Simulation summary

| crystal | space group | functional | remark | formation energy [eV atom⁻¹] |
|---|---|---|---|---|
| VLi₄CO₆ | C2 | GGA-PBEsol | - | -2.0 |
| AlInO₃ | R3̄c | LDA | doubtful: it includes the strain energy of another functional's geometry | -2.5 |